| crystal | space group | functional | cohesive energy E$_c$ [eV atom⁻¹] | experiment |
|---|---|---|---|---|
| NaLi$_7$O$_4$ | Imm2 | AFQMC | 3.814 | - |
| Ba$_2$MgB$_2$O$_6$ | R$\bar{3}$m | AFQMC | 6.140 | - |
| AlInN$_2$ | P$\bar{4}$m2 | AFQMC | 4.739 | - |
| LiSbO$_2$ | C2/c | AFQMC | 4.186 | - |
| zinc-blende GaN | - | AFQMC | 4.576 | GaN (wurtzite, P63mc): cohesive energy 203 kcal/mol |
| zinc-blende BeSe | F-43m | AFQMC | 4.085 | cohesive energy 725 kJ/mol (heats of formation) |
| Li2TlAsO4 | I-42m | AFQMC | 4.180 | - |
| KGaPH | P3m1 | AFQMC | 2.905 | - |
| MgSiN$_2$ | R3m | AFQMC | 4.981 | - |
| K$_2$Te$_5$ | C2/m | AFQMC | 2.529 | - |
| LiTlS | P3m1 | AFQMC | 3.180 | - |
| CdAlAsSe | R3m | AFQMC | 3.242 | - |